DFT results

| crystal | case | method | remark | O 1s XPS binding energy shift (initial-state approximation) referenced to the mean of all O sites in the defect-free film [eV] | O 1s binding energy shift in the initial-state approximation, relative to the same atom without the defect [eV] |
|---|---|---|---|---|---|
| amorphous In-Ga-Zn oxide (In:Ga:Zn = 4:1:1) | O atom (of a hydroxyl; neighbours In at 2.16 Å (which has 6 O), In at 2.23 Å (5 O), In at 2.51 Å (6 O); H at 0.988 Å; 0.99 Å from the defect) at interstitial H (charge +1; as a hydroxyl; nearest metals Ga at 2.6 Å, In at 2.6 Å, In at 2.8 Å, In at 3.0 Å and In at 3.3 Å) | r2SCAN | not checked against measurements; a learned potential made the glass; the structure isn't a minimum in HSE06; includes a lasting rearrangement of the glass; without the cell's charged background, about 0.2 eV higher per unit of positive charge; with the core hole its sign may differ | 0.73 | 0.52 |
| amorphous In-Ga-Zn-O (In:Ga:Zn = 1:4:1) | O atom (bonded to 1 In, 1 Ga and 2 Zn; 2.99 Å from the defect) at interstitial H (charge -1; as H on metal; nearest metals Ga at 1.6 Å, Zn at 2.7 Å, Ga at 3.1 Å, Ga at 3.2 Å and Zn at 3.3 Å) | r2SCAN | not checked against measurements; a learned potential made the glass; usually not the lowest form at this charge; without the cell's charged background, about 0.2 eV higher per unit of positive charge; with the core hole its sign may differ | 0.02 | 0.04 |
| amorphous In-Ga-Zn-O (In:Ga:Zn = 2:3:1) | O atom (bonded to 2 In and 1 Zn; 2.86 Å from the defect) at an O vacancy holding one H (charge -1; as H on metal; the missing O was bonded to 3 In; nearest metals In at 1.8 Å, In at 2.3 Å, In at 2.5 Å, Zn at 2.9 Å and Ga at 3.0 Å) | r2SCAN | not checked against measurements; a learned potential made the glass; metals trap two of the electrons, and in HSE06 such forms are almost never as stable as charge +1; without the cell's charged background, about 0.2 eV higher per unit of positive charge; with the core hole its sign may differ | -0.07 | 0.35 |
| amorphous In-Ga-Zn-O (In:Ga:Zn = 1:3:6) | O atom (bonded to 1 Ga and 2 Zn; 3.24 Å from the defect) at an O vacancy (charge +2; the missing O was bonded to 4 Zn; nearest metals Zn at 2.4 Å, Zn at 2.8 Å, Zn at 3.0 Å, Zn at 3.1 Å and Ga at 3.6 Å) | r2SCAN | not checked against measurements; a learned potential made the glass; includes a lasting rearrangement of the glass; without the cell's charged background, about 0.2 eV higher per unit of positive charge; with the core hole its sign may differ | -0.41 | -0.16 |
| amorphous In-Ga-Zn-O (In:Ga:Zn = 3:2:1) | O atom (bonded to 3 In; 2.72 Å from the defect) at an O vacancy holding one H (charge -1; as H on metal; the missing O was bonded to 4 In; nearest metals In at 1.9 Å, In at 2.1 Å, In at 2.4 Å, In at 2.9 Å and Ga at 3.5 Å) | r2SCAN | not checked against measurements; a learned potential made the glass; it may ionize in a larger cell; metals trap two of the electrons, and in HSE06 such forms are almost never as stable as charge +1; without the cell's charged background, about 0.2 eV higher per unit of positive charge; with the core hole its sign may differ | -0.51 | -0.14 |
| amorphous InZnO_x (In/Zn = 1/2) | O atom (bonded to 2 In and 1 Zn; 2.58 Å from the defect) at interstitial H (charge -1; as H on metal; nearest metals Zn at 1.7 Å, Zn at 2.0 Å, In at 2.0 Å, In at 2.8 Å and Zn at 3.3 Å) | r2SCAN | not checked against measurements; a learned potential made the glass; it may ionize in a larger cell; usually not the lowest form at this charge; without the cell's charged background, about 0.2 eV higher per unit of positive charge; with the core hole its sign may differ | -0.86 | -0.15 |
| a-InGaZnO<sub>4</sub> cooled at a rate of 3 × 10¹² K/s | O atom (bonded to 2 In and 2 Ga; 3.71 Å from the defect) at an O vacancy holding one H (charge -1; as H on metal; the missing O was bonded to 3 Ga; nearest metals Ga at 1.7 Å, Ga at 2.0 Å, Ga at 2.2 Å, Ga at 3.0 Å and Zn at 3.3 Å) | r2SCAN | not checked against measurements; a learned potential made the glass; metals trap two of the electrons, and in HSE06 such forms are almost never as stable as charge +1; without the cell's charged background, about 0.2 eV higher per unit of positive charge; with the core hole its sign may differ | 0.70 | -0.02 |
| amorphous GaZnO_x (Ga/Zn = 1/2) | O atom (bonded to 4 Zn; 3.20 Å from the defect) at interstitial H (charge +1; as a hydroxyl; nearest metals Ga at 2.5 Å, Zn at 2.5 Å, Zn at 2.8 Å, Ga at 3.0 Å and Zn at 3.3 Å) | r2SCAN | not checked against measurements; a learned potential made the glass; includes a lasting rearrangement of the glass; without the cell's charged background, about 0.2 eV higher per unit of positive charge; with the core hole its sign may differ | 0.26 | 0.06 |
| amorphous In-Ga-Zn-O (In:Ga:Zn = 2:1:3) | O atom (bonded to 1 In, 1 Ga and 1 Zn; 2.81 Å from the defect) at interstitial H (charge +1; as a hydroxyl; nearest metals In at 2.7 Å, In at 2.8 Å, Zn at 2.8 Å, Zn at 2.8 Å and Ga at 3.1 Å) | r2SCAN | not checked against measurements; a learned potential made the glass; includes a lasting rearrangement of the glass; without the cell's charged background, about 0.2 eV higher per unit of positive charge; with the core hole its sign may differ | -0.05 | 0.00 |
| amorphous InGaO_x (In/Ga = 1/1) | O atom (bonded to 3 Ga; 2.47 Å from the defect) at an O vacancy with one H 2.1 Å away (charge -1; as H on metal; the missing O was bonded to 3 Ga; the metals nearest to the vacant site are Ga at 1.7 Å, In at 1.7 Å, Ga at 2.7 Å, Ga at 3.3 Å and Ga at 3.4 Å) | r2SCAN | not checked against measurements; a learned potential made the glass; metals trap two of the electrons, and in HSE06 such forms are almost never as stable as charge +1; includes a lasting rearrangement of the glass; without the cell's charged background, about 0.2 eV higher per unit of positive charge; with the core hole its sign may differ | 0.32 | -0.17 |
| amorphous In-Ga-Zn-O (In:Ga:Zn = 10:1:1) | O atom (bonded to 3 In; 2.20 Å from the defect) at an O vacancy (charge +2; the missing O was bonded to 3 In and 1 Zn; nearest metals In at 2.0 Å, Zn at 2.2 Å, In at 2.2 Å, In at 2.9 Å and Zn at 3.1 Å) | r2SCAN | not checked against measurements; a learned potential made the glass; includes a lasting rearrangement of the glass; without the cell's charged background, about 0.2 eV higher per unit of positive charge; with the core hole its sign may differ | 0.31 | 0.47 |
| amorphous InGaO_x (In/Ga = 1/5) | O atom (bonded to 3 In and 1 Ga; 3.08 Å from the defect) at interstitial H (charge -1; as H on metal; nearest metals Ga at 1.6 Å, Ga at 1.9 Å, Ga at 2.6 Å, Ga at 2.9 Å and Ga at 3.0 Å) | r2SCAN | not checked against measurements; a learned potential made the glass; usually not the lowest form at this charge; without the cell's charged background, about 0.2 eV higher per unit of positive charge; with the core hole its sign may differ | 0.66 | -0.28 |
| amorphous In-Zn oxide (In:Zn = 5:1) | O atom (bonded to 4 In; 3.78 Å from the defect) at interstitial H (charge -1; as a hydroxyl; nearest metals In at 2.4 Å, In at 2.7 Å, In at 2.8 Å, In at 2.8 Å and Zn at 3.2 Å) | r2SCAN | not checked against measurements; a learned potential made the glass; it may ionize in a larger cell; metals trap two of the electrons, and in HSE06 such forms are almost never as stable as charge +1; includes a lasting rearrangement of the glass; without the cell's charged background, about 0.2 eV higher per unit of positive charge; with the core hole its sign may differ | 0.54 | -0.20 |
| amorphous GaZnO_x (Ga/Zn = 1/1) | O atom (bonded to 1 Ga and 2 Zn; 3.45 Å from the defect) at an O vacancy (charge +2; the missing O was bonded to 2 Ga and 1 Zn; nearest metals Zn at 2.0 Å, Ga at 2.2 Å, Ga at 2.9 Å, Zn at 3.3 Å and Ga at 3.5 Å) | r2SCAN | not checked against measurements; a learned potential made the glass; without the cell's charged background, about 0.2 eV higher per unit of positive charge; with the core hole its sign may differ | -0.62 | -0.22 |
| amorphous InGaO_x (In/Ga = 1/2) | O atom (bonded to 3 In; 3.66 Å from the defect) at an O vacancy holding one H (charge +1; as H on metal; the missing O was bonded to 1 In and 3 Ga; nearest metals Ga at 1.9 Å, Ga at 1.9 Å, Ga at 2.2 Å, In at 2.3 Å and Ga at 3.4 Å) | r2SCAN | not checked against measurements; a learned potential made the glass; without the cell's charged background, about 0.2 eV higher per unit of positive charge; with the core hole its sign may differ | -0.51 | 0.04 |
| amorphous In-Ga-Zn-O (In:Ga:Zn = 3:1:1) | O atom (bonded to 1 In and 2 Ga; 2.68 Å from the defect) at interstitial H (charge -1; as H on metal; nearest metals In at 1.8 Å, In at 2.0 Å, Ga at 3.2 Å, Zn at 3.3 Å and Ga at 3.5 Å) | r2SCAN | not checked against measurements; a learned potential made the glass; usually not the lowest form at this charge; without the cell's charged background, about 0.2 eV higher per unit of positive charge; with the core hole its sign may differ | 0.14 | -0.12 |